Calculated properties

MgY2S3 in P-3m1 | DFT (r2SCAN) | computed band gap 0.00 eV